compound  space group  system  method  remark  A<sub>iso</sub>(³¹P) [MHz]  ³¹P dipolar HFC A<sub>dip</sub> (A∥ = A<sub>iso</sub> + 2A_dip) [MHz]
zinc blende GaP  F-43m  Zn-vacancy pair (Zn<sub>Ga</sub>–V<sub>P</sub>), charge +1, spin 1/2, about C3v symmetry, nucleus: P with 4 Ga at 2.36 Å, 5.8 Å from the atom with the most spin, mean of 3 alike  hybrid DFT (HSE06)  this charge is never the stable one; the isotropic part lacks core polarization  13.8  2.87
wurtzite GaN  P6<sub>3</sub>mc  Mn-P pair (Mn<sub>Ga</sub>–P<sub>N</sub>), charge +2, spin 1, about C3v symmetry, nucleus: P with 1 Mn at 2.16 Å and 3 Ga at 2.27 Å, part of the defect, 2.16 Å from the atom with the most spin  r2SCAN on HSE06 geometries  the isotropic part lacks core polarization  -33.7  -14.0
zinc-blende InP  F-43m  Si on P's site, charge 0, spin 1/2, about Cs symmetry, nucleus: P with 4 In at 2.55 to 2.57 Å, 4.16 Å from the atom with the most spin  r2SCAN on HSE06 geometries  sensitive to the k-mesh; the isotropic part lacks core polarization  13.0  9.96